{"compound": "Ra2CuPoO6", "space_group": "Fm-3m, No. 225", "system": "neutral vacant Cu site (Va_Cu), simulation box of 40 atoms", "method": "PBEsol", "mean density of states in a window of roughly ±0.4 eV centred on E_F [states/eV per atom]": 0.511}
{"compound": "B11 TiAu", "space_group": "P4/nmm", "system": "Fe substituting for Ti, 1 in 16", "method": "r2SCAN", "mean density of states in a window of roughly ±0.4 eV centred on E_F [states/eV per atom]": 0.582, "near-E_F spin polarization [%]": 6.41, "cell spin magnetic moment [μ_B]": 3.716, "maximum local spin moment [μ_B]": 3.229}
{"compound": "Hf2Ta3Mo3C8", "space_group": "P1", "method": "HSEsol", "mean density of states in a window of roughly ±0.4 eV centred on E_F [states/eV per atom]": 0.215}
{"compound": "β-ZrSi", "space_group": "Cmcm", "system": "Au substituting for Si, 1 in 12", "method": "r²SCAN+rVV10", "mean density of states in a window of roughly ±0.4 eV centred on E_F [states/eV per atom]": 0.381}
{"compound": "BaNi4Au8", "space_group": "I4/mmm, No. 139", "system": "neutral Ni-on-Au antisite defect (Ni_Au) (10-fold site), simulation box of 26 atoms", "method": "HSE06", "mean density of states in a window of roughly ±0.4 eV centred on E_F [states/eV per atom]": 0.445}
{"compound": "Sr2Zn3Al4Si", "space_group": "P-4m2, No. 115", "system": "neutral interstitial Si (Si_i), simulation box of 30 atoms", "method": "PBEsol", "mean density of states in a window of roughly ±0.4 eV centred on E_F [states/eV per atom]": 0.328}
{"compound": "Fe2Pd9Bi", "space_group": "P4/mmm", "system": "Au substituting for Pd (site 2 of 4), 1 in 18", "method": "WC", "mean density of states in a window of roughly ±0.4 eV centred on E_F [states/eV per atom]": 0.846, "near-E_F spin polarization [%]": -47.36, "cell spin magnetic moment [μ_B]": 17.62, "maximum local spin moment [μ_B]": 3.445}
{"compound": "TaW3S5Se3", "space_group": "Cm", "system": "neutral S-on-Se antisite (site 1 of 3), 24-atom cell", "method": "MS-PBEl", "mean density of states in a window of roughly ±0.4 eV centred on E_F [states/eV per atom]": 0.255}
{"compound": "PtPbAsO6", "space_group": "P312, No. 149", "system": "neutral Li in an interstitial position (Li_i), simulation box of 27 atoms", "method": "LDA", "mean density of states in a window of roughly ±0.4 eV centred on E_F [states/eV per atom]": 0.297}
{"compound": "Mg3Y2Cu", "space_group": "R-3m", "system": "Co substituting for Cu, 1 in 4", "method": "PBEsol", "mean density of states in a window of roughly ±0.4 eV centred on E_F [states/eV per atom]": 0.969}
{"compound": "Sc8TaSbS4", "space_group": "Amm2, No. 38", "method": "HSE06", "mean density of states in a window of roughly ±0.4 eV centred on E_F [states/eV per atom]": 0.497}
{"compound": "In3AlN3As", "space_group": "Pm, No. 6", "system": "neutral vacant In site (Va_In) (site 3 of 3), simulation box of 32 atoms", "method": "PBEsol", "mean density of states in a window of roughly ±0.4 eV centred on E_F [states/eV per atom]": 0.211}
{"compound": "Mg2ScTi3S8", "space_group": "R-3m, No. 166", "system": "neutral Sc-on-Ti antisite defect (Sc_Ti), simulation box of 28 atoms", "method": "N12", "mean density of states in a window of roughly ±0.4 eV centred on E_F [states/eV per atom]": 0.691}
{"compound": "RuCo5Al6", "space_group": "Cmmm, No. 65", "system": "Ni-for-Co substitution (Ni_Co) (site 3 of 3), 10% Ni doping", "method": "mBEEF", "mean density of states in a window of roughly ±0.4 eV centred on E_F [states/eV per atom]": 0.318}
{"compound": "NbMo5PtAg", "space_group": "Pmm2, No. 25", "system": "Au-for-Ag substitution (Au_Ag), 1 out of 4", "method": "r²SCAN+SOC", "mean density of states in a window of roughly ±0.4 eV centred on E_F [states/eV per atom]": 0.947}
{"compound": "Sr4MoVO8", "space_group": "Cmmm", "system": "neutral O vacancy (next to 1 Mo), 28-atom cell", "method": "r2SCAN", "mean density of states in a window of roughly ±0.4 eV centred on E_F [states/eV per atom]": 0.205, "near-E_F spin polarization [%]": 81.97, "cell spin magnetic moment [μ_B]": 5.878, "maximum local spin moment [μ_B]": 1.304}